gaseous IrF3(NH2), name: amidotrifluoroiridium / ωB97X-D3(BJ) / center-to-ligand d_min(Ir–F) 1.846 angstrom / longest center-to-ligand Ir–F distance 1.879 angstrom / Ir–N separation 1.903 angstrom / smallest angle between two Ir–F bonds at the same Ir atom 92 ° / largest ∠F–Ir–F 176 ° / minimum F-Ir-N angle 88 °
gaseous IrF5 / PBE0-D3(BJ) / distance from the Ir centre to the nearest F ligand atom 1.826 angstrom / d_max(Ir-F), central Ir to ligand F 1.876 angstrom / net atomic charge of the central Ir (IAO analysis) 2.22 e / Q_Bader(Ir), central atom 2.49 e